First-principles data

Sr$_2$Li$_2$CoO$_2$S$_2$ [I4/mmm], +1.5% uniaxial strain along [001], other dimensions held; DFT-HSE06; net spin moment 0.30 μB per atom